DFT results

Formula  Symmetry  Theory  Volume [Å³/atom]
MgHfH4  P4/mmm  rev-vdW-DF2  9